Simulation summary

According to evGW0@r²SCAN, Ca2CdO3 (space group P-3m1) (on the lattice of Ca2MgO3) has a calculated energy band gap of 4.9 eV. At the PET-MAD-S 1.6+D3(BJ) (machine-learned potential) level, AlCd2AgTe4 (space group I-42m) shows a mean atomic volume of 32 Å³ per atom. At the r²SCAN level, LuCsTe2 (space group P63/mmc) shows an elastic stiffness c13 of 17.99 GPa, an elastic stiffness c33 of 58.56 GPa, an elastic stiffness c44 of 19.23 GPa, a Poisson's ratio from the Hill-averaged bulk and shear moduli of 0.248, a polycrystalline longitudinal elastic wave velocity vl of 2.987 km/s and a transverse wave speed cT in a polycrystalline solid of 1.729 km/s. At the GGA-PBEsol level, Zn5SnSe2Te4 (space group P3m1) shows a formation energy of -0.4 eV atom⁻¹.